With rVV10, we obtain for Te substituting for I in NpOI (space group P4/nmm) (1 in 8) (remark: doubtful) an electronic DOS in a window of about ±0.4 eV centered on the Fermi energy of 1.151 states/eV per atom and a DOS spin polarization near EF of 99.98 %.